With r2SCAN, we obtain for AgAuIn (space group P4/nmm) a formation enthalpy of -0.1 eV atom⁻¹.